crystal	space group	theory	energy of formation [eV per atom]
KVBr3	Imma	r2SCAN+U+rVV10	-1.5